First-principles data

A neutral In-on-Al antisite in InGaAlN3 in P63mc (48-atom cell) was studied in hybrid DFT (HSE06), where its computed width of the largest electronic gap close to E_F equals 2.059 eV and its computed E_gap (HOMO-LUMO) equals 2.059 eV.